Task: estimate the r2SCAN meta-GGA result for a Zn atom (with a share of the trapped electrons; neighbours O at 1.95 and 2.27 Å; H at 1.75 Å; nearest metal Ga at 2.32 Å; 1.75 Å from the defect) at an O vacancy holding one H (charge -1; as H on metal; the missing O was bonded to 1 In and 2 Zn; nearest metals Zn at 1.9 Å, In at 2.4 Å, Zn at 2.8 Å, Ga at 3.2 Å and Ga at 3.4 Å) in InGaZnO₄ in a low-density amorphous state at 5.24 g/cm³ (remark: not checked against measurements; a learned potential made the glass; metals trap two of the electrons, and in HSE06 such forms are almost never as stable as charge +1; without the cell's charged background, about 0.2 eV higher per unit of positive charge; with the core hole its sign may differ).
Answer: initial-state Zn 1s core-level shift (CLS) from the mean Zn binding energy in the defect-free film 1.13 eV and change in the atom's initial-state Zn 1s binding energy on introducing the defect 1.07 eV